First-principles data

## Ba5Ta4O15 in P-3m1
G0W0 from r2SCAN (with r2SCAN's spin-orbit coupling added) results
calculated direct bandgap E_g,dir (G0W0 with SOC): 5.00 eV
calculated minimum direct gap minus fundamental gap from G0W0 with spin-orbit coupling: 0.01 eV

## tetragonal Bi3O2S3 in I4/mmm, tetragonal
G0W0 from r2SCAN (with r2SCAN's spin-orbit coupling added) results
calculated direct bandgap E_g,dir (G0W0 with SOC): 0.55 eV
calculated minimum direct gap minus fundamental gap from G0W0 with spin-orbit coupling: 0.00 eV

## orthorhombic Ba2BiInS5 in Cmc21, orthorhombic
G0W0 from r2SCAN (with r2SCAN's spin-orbit coupling added) results
calculated direct bandgap E_g,dir (G0W0 with SOC): 2.89 eV
calculated minimum direct gap minus fundamental gap from G0W0 with spin-orbit coupling: 0.44 eV

## triclinic Al3Ba3N5 in P-1, triclinic
G0W0 from r2SCAN (with r2SCAN's spin-orbit coupling added) results
calculated direct bandgap E_g,dir (G0W0 with SOC): 3.12 eV
calculated minimum direct gap minus fundamental gap from G0W0 with spin-orbit coupling: 0.08 eV

## Li2Pb2S3 in R-3m
G0W0 from r2SCAN (with r2SCAN's spin-orbit coupling added) results
calculated direct bandgap E_g,dir (G0W0 with SOC): 1.59 eV
calculated minimum direct gap minus fundamental gap from G0W0 with spin-orbit coupling: 0.00 eV

## orthorhombic BaO7SrTa2 in Immm, orthorhombic
G0W0 from r2SCAN (with r2SCAN's spin-orbit coupling added) results
calculated direct bandgap E_g,dir (G0W0 with SOC): 4.69 eV
calculated minimum direct gap minus fundamental gap from G0W0 with spin-orbit coupling: 0.47 eV

## tetragonal GaKTe2 in I-42d, tetragonal
G0W0 from r2SCAN (with r2SCAN's spin-orbit coupling added) results
calculated direct bandgap E_g,dir (G0W0 with SOC): 2.42 eV
calculated minimum direct gap minus fundamental gap from G0W0 with spin-orbit coupling: 0.00 eV

## CsI2 in I4/mmm
G0W0 from r2SCAN (with r2SCAN's spin-orbit coupling added) results
calculated direct bandgap E_g,dir (G0W0 with SOC): 2.92 eV
calculated minimum direct gap minus fundamental gap from G0W0 with spin-orbit coupling: 0.05 eV

## rhombohedral ordered CdSe0.8S0.2 in R3m, rhombohedral
G0W0 from r2SCAN (with r2SCAN's spin-orbit coupling added) results
calculated direct bandgap E_g,dir (G0W0 with SOC): 1.61 eV
calculated minimum direct gap minus fundamental gap from G0W0 with spin-orbit coupling: 0.00 eV

## rhombohedral CdO3Ti
G0W0 from r2SCAN (with r2SCAN's spin-orbit coupling added) results
calculated direct bandgap E_g,dir (G0W0 with SOC): 5.01 eV
calculated minimum direct gap minus fundamental gap from G0W0 with spin-orbit coupling: 0.13 eV

## LuGaO3 in P63cm
G0W0 from r2SCAN (with r2SCAN's spin-orbit coupling added) results
calculated direct bandgap E_g,dir (G0W0 with SOC): 5.04 eV
calculated minimum direct gap minus fundamental gap from G0W0 with spin-orbit coupling: 0.00 eV

## Ca2Bi10O17 in P1
G0W0 from r2SCAN (with r2SCAN's spin-orbit coupling added) results
calculated direct bandgap E_g,dir (G0W0 with SOC): 3.59 eV
calculated minimum direct gap minus fundamental gap from G0W0 with spin-orbit coupling: 0.07 eV

## rhombohedral Pt2RbS3 in R-3m, rhombohedral
G0W0 from r2SCAN (with r2SCAN's spin-orbit coupling added) results
calculated direct bandgap E_g,dir (G0W0 with SOC): 2.15 eV
calculated minimum direct gap minus fundamental gap from G0W0 with spin-orbit coupling: 0.00 eV

## tetragonal HgNa2SiTe4 in I-42m, tetragonal
G0W0 from r2SCAN (with r2SCAN's spin-orbit coupling added) results
calculated direct bandgap E_g,dir (G0W0 with SOC): 1.16 eV
calculated minimum direct gap minus fundamental gap from G0W0 with spin-orbit coupling: 0.04 eV

## La3BiO6 in R-3
G0W0 from r2SCAN (with r2SCAN's spin-orbit coupling added) results
calculated direct bandgap E_g,dir (G0W0 with SOC): 4.20 eV
calculated minimum direct gap minus fundamental gap from G0W0 with spin-orbit coupling: 0.06 eV

## orthorhombic ordered ZnSe0.75S0.25 in Pmm2, orthorhombic
G0W0 from r2SCAN (with r2SCAN's spin-orbit coupling added) results
calculated direct bandgap E_g,dir (G0W0 with SOC): 2.83 eV
calculated minimum direct gap minus fundamental gap from G0W0 with spin-orbit coupling: 0.00 eV